DFT results

When a single Sb adatom on β-Si3N4(10-10) with 4.5 NH2 and 4.5 NH per nm² (unreacted with the surface) is calculated with r²SCAN+rVV10 (remark: this method missed its lab check), the −E_ads, relative to the free atom (positive for stable adsorption) is 0.41 eV.

When an individual Co atom on an uncovered IrO₂(110) substrate (unreacted with the surface) is calculated with RPBE (remark: the same calculation in r2SCAN+rVV10 missed its lab check; may include a change of the surface itself; the thin slab distorts), the −E_ads, relative to the free atom (positive for stable adsorption) is 3.11 eV.

We ran HSE06+D3(BJ)//r²SCAN+rVV10 on a single Co adatom on α-cristobalite SiO2(101) with 4.9 NH2 per nm² (unreacted with the surface) (remark: the same calculation in r2SCAN+rVV10 missed its lab check; the surface is metastable, as it has a lower form) and found that its −E_ads, relative to the free atom (positive for stable adsorption) is 0.91 eV.

When a single Ti adatom on Si(100)-(2×1), with one H on each dimer atom (including any reaction with the surface) is calculated with HSE06+D3(BJ)//r²SCAN+rVV10 (remark: the same calculation in r2SCAN+rVV10 missed its lab check; an atom lies within the surface; it reacts with the surface, and a lower structure may well be missing), the −E_ads, relative to the free atom (positive for stable adsorption) is 3.23 eV.

We ran DFT-PBEsol on a single Re adatom on Ag(111) (unreacted with the surface) (remark: the same calculation in r2SCAN+rVV10 missed its lab check) and found that its −E_ads, relative to the free atom (positive for stable adsorption) is 2.47 eV.

We ran r²SCAN+rVV10 on an individual indium atom adsorbed on Mo(110) bearing a (2×1) adlayer of oxygen in threefold-coordinated hollows at half-monolayer coverage (unreacted with the surface) (remark: this method missed its lab check) and found that its −E_ads, relative to the free atom (positive for stable adsorption) is 2.74 eV.

We ran r²SCAN+rVV10 on an isolated Sb adatom on NH-terminated TiN(111) (1 ML NH on the sites of the next N layer) (unreacted with the surface) (remark: this method missed its lab check; the intact adatom is only metastable; an idealized termination) and found that its −E_ads, relative to the free atom (positive for stable adsorption) is 0.55 eV.

We ran r²SCAN+rVV10 on an individual rhenium atom adsorbed on W(110) bearing a (2×1) adlayer of oxygen in threefold-coordinated hollows at half-monolayer coverage (including any reaction with the surface) (remark: this method missed its lab check; it reacts with the surface, and a lower structure may well be missing) and found that its −E_ads, relative to the free atom (positive for stable adsorption) is 4.75 eV.